Simulation summary

Q: What does PBEsol give for cubic europium(II) oxide (Fm-3m, #225) (remark: doubtful)?
A: The density of states N(E) averaged over approximately EF ± 0.2 eV is 0.771 states/eV per atom and the degree of spin polarisation around EF is 82.52 %.

Q: What does optB88-vdW give for tetragonal CuAgTi4 (110) (P4/mmm, #123) (6.2 Å thick film)?
A: The density of states N(E) averaged over approximately EF ± 0.2 eV is 1.760 states/eV per atom.

Task: estimate the WC result for rhombohedral ZnCu (10-10) (R-3m, #166) (5.3 Å thick film) (remark: doubtful).
Answer: density of states N(E) averaged over approximately EF ± 0.2 eV 0.339 states/eV per atom

Task: estimate the PBE result for monoclinic SnIn (C2/m, #12).
Answer: density of states N(E) averaged over approximately EF ± 0.2 eV 0.462 states/eV per atom and mean Fermi velocity ⟨vF⟩ 10.05 10⁵ m/s

Task: estimate the r²SCAN result for a thin film exposing the (100) face of Ti2BC (around 9 Å in thickness, indices relative to the ordered structure's axes).
Answer: density of states N(E) averaged over approximately EF ± 0.2 eV 0.332 states/eV per atom

Task: estimate the PBEsol result for hexagonal close-packed rhenium (10-11) (10.5 Å thick film).
Answer: density of states N(E) averaged over approximately EF ± 0.2 eV 0.968 states/eV per atom

Task: estimate the PBE result for orthorhombic MoGeSi (100) (Pmn2_1, #31) (5.1 Å thick film).
Answer: density of states N(E) averaged over approximately EF ± 0.2 eV 0.638 states/eV per atom

Task: estimate the PBEsol result for trigonal NbMoAs2 (10-10) (P-3m1, #164) (5.8 Å thick film).
Answer: density of states N(E) averaged over approximately EF ± 0.2 eV 0.937 states/eV per atom

Task: estimate the PBE result for NaLiGaH2 (I4mm) (remark: doubtful).
Answer: density of states N(E) averaged over approximately EF ± 0.2 eV 0.096 states/eV per atom

Task: estimate the r²SCAN+rVV10 result for tetragonal VTiCN (110) (P4/mmm, #123) (4.1 Å thick film).
Answer: density of states N(E) averaged over approximately EF ± 0.2 eV 0.520 states/eV per atom

Task: estimate the PBE result for tetragonal CrWNb2N2 (110) (P4mm, #99) (4.3 Å thick film) (remark: doubtful).
Answer: density of states N(E) averaged over approximately EF ± 0.2 eV 0.683 states/eV per atom

Q: What does PBEsol give for cubic Ga3Lu (Pm-3m, #221)?
A: The density of states N(E) averaged over approximately EF ± 0.2 eV is 0.384 states/eV per atom and the mean Fermi velocity ⟨vF⟩ is 7.899 10⁵ m/s.

Task: estimate the LDA result for a freestanding sheet of monoclinic ordered Zr0.5Ti0.5Te2 (P2/m, #10) (2-layer slab) (remark: doubtful).
Answer: density of states N(E) averaged over approximately EF ± 0.2 eV 0.363 states/eV per atom

Task: estimate the PBEsol result for B11 AgTi (100) (10.1 Å thick film).
Answer: density of states N(E) averaged over approximately EF ± 0.2 eV 0.791 states/eV per atom

Task: estimate the PBEsol result for orthorhombic NbTiO4 (Cmmm, #65).
Answer: density of states N(E) averaged over approximately EF ± 0.2 eV 0.596 states/eV per atom

Q: What does vdW-DF-C09 give for B31 nickel monosilicide (001) (5.5 Å thick film)?
A: The density of states N(E) averaged over approximately EF ± 0.2 eV is 0.567 states/eV per atom.

Q: What does r²SCAN give for orthorhombic SnRh2 (010) (Pnma, #62) (4.2 Å thick film)?
A: The density of states N(E) averaged over approximately EF ± 0.2 eV is 0.932 states/eV per atom.

Q: What does PBE+D3(BJ) give for a freestanding sheet of monoclinic W3NbS5Se3 (Cm, #8) (2-layer slab)?
A: The density of states N(E) averaged over approximately EF ± 0.2 eV is 0.365 states/eV per atom.

Q: What does PBE give for tetragonal Mo5As4 (110) (I4/m, #87) (6.8 Å thick film)?
A: The density of states N(E) averaged over approximately EF ± 0.2 eV is 0.871 states/eV per atom.

Q: What does PBEsol give for the (001) surface of FeCo2 (Cmcm) (10.2 Å film)?
A: The density of states N(E) averaged over approximately EF ± 0.2 eV is 1.075 states/eV per atom, the degree of spin polarisation around EF is -56.14 % and the largest local spin magnetic moment μ_spin is 2.671 μB.

Q: What does r²SCAN give for a thin film exposing the (001) face of AgMg2 (~10 Å thick, outermost Mg replaced by Cd) (remark: doubtful)?
A: The density of states N(E) averaged over approximately EF ± 0.2 eV is 0.326 states/eV per atom.

Q: What does PBEsol give for C54-titanium disilicide (001) (6.4 Å thick film)?
A: The density of states N(E) averaged over approximately EF ± 0.2 eV is 0.880 states/eV per atom.

Task: estimate the PBEsol result for orthorhombic WTaSi4 (010) (Cmmm, #65) (12.0 Å thick film).
Answer: density of states N(E) averaged over approximately EF ± 0.2 eV 0.415 states/eV per atom

Task: estimate the LDA result for the (101) surface of Re2B (I4/mcm) (7.0 Å film).
Answer: density of states N(E) averaged over approximately EF ± 0.2 eV 0.614 states/eV per atom